First-principles data

Calculations on a (111)-oriented surface of platinum zinc germanide PtZnGe in F-43m with r2SCAN (remark: on the Ge side of (111), next to Ge and Pt) yield an Ea(O₂* dissociation, r2SCAN) of 0.277 eV, a r²SCAN transition state energy for dissociative chemisorption of O₂ of -0.44 eV and a final-state energy for O₂ dissociation onto adjacent sites (r2SCAN) of -2.53 eV.